Computed values

BiAsSb6Se12 [#6] / PBE+D3(BJ) / average distance from Bi to its 6 nearest neighbors: 2.934 Å / average distance from As to its 6 nearest neighbors: 2.785 Å
Na3BiO4 [#13] / GGA-PBE / average distance from Bi to its 6 nearest neighbors: 2.176 Å
BiSbNb2Cl16 [C2] / PBE+D3(BJ) / average distance from Bi to its 6 nearest neighbors: 2.768 Å / average distance from Sb to its 6 nearest neighbors: 2.707 Å
Bi3SbTe6 [#6] / PBE+D3(BJ) / average distance from Bi to its 6 nearest neighbors: 3.148 Å / average distance from Sb to its 6 nearest neighbors: 3.090 Å
Ge2ScBi3Se4Te4 [#25] / GGA-PBE / average distance from Bi to its 6 nearest neighbors: 3.027 Å
InBiSb6Te12 [#6] / PBE+D3(BJ) / average distance from Bi to its 6 nearest neighbors: 3.119 Å / average distance from In to its 6 nearest neighbors: 3.033 Å
InBiTaSbO8 [#8] / GGA-PBEsol / average distance from Bi to its 6 nearest neighbors: 2.385 Å / average distance from In to its 6 nearest neighbors: 2.299 Å
Ge2Sc3BiSe4Te4 [Pmm2] / GGA-PBE / average distance from Bi to its 6 nearest neighbors: 2.962 Å
BiAs3Sb4Se6Te6 [Pm] / PBE+D3(BJ) / average distance from Bi to its 6 nearest neighbors: 3.005 Å / average distance from As to its 6 nearest neighbors: 2.804 Å
Ge2BiSbTe5 [#8] / GGA-PBE / average distance from Bi to its 6 nearest neighbors: 3.181 Å
Ba2BiPbO6 [#12] / r²SCAN / average distance from Bi to its 6 nearest neighbors: 2.174 Å / average distance from Pb to its 6 nearest neighbors: 2.202 Å
Bi4Se3Te3 [#12] / r2SCAN+D3(BJ) / average distance from Bi to its 6 nearest neighbors: 3.061 Å